Calculated properties

According to DFT-r2SCAN, Sb_Ti-doped cubic SrTiO₃ (Pm-3m) at 3.7% Ti-site occupancy (6.2×10^20 cm^-3) (periodic dopants in the neutral charge state, lattice vectors of the r2SCAN-relaxed undoped host, spin-orbit effects omitted) (remark: not checked against measurements; forms that distort the whole host were lower) has a number of free electrons per dopant of 1.